trigonal TaV₂SiC₄ (space group P3m1) by PET-OMAD-S (machine-learned potential) => average volume per atom 11.7 Å3/atom
Cs2CaH4 (space group I4/mmm) by OFR2 => average volume per atom 22.4 Å3/atom
hexagonal WTiGe₂ (space group P6̄m2) by optB88-vdW => average volume per atom 16.4 Å3/atom
tetragonal Sc₂RhZn (space group P4/mmm) by LDA => average volume per atom 16.6 Å3/atom
monoclinic La₄NiPt₃Zn₂ (space group Cm) by PET-OMat-S (machine-learned potential) => average volume per atom 22.5 Å3/atom
ZnInGaTe4 (space group I-4) by SOGGA => average volume per atom 30.5 Å3/atom
cubic La₇Al (space group Fm3̄m) by SevenNet-0 (machine-learned potential) => average volume per atom 33.8 Å3/atom
WVSi4 (space group P4/nmm) by HSE03 => average volume per atom 13.0 Å3/atom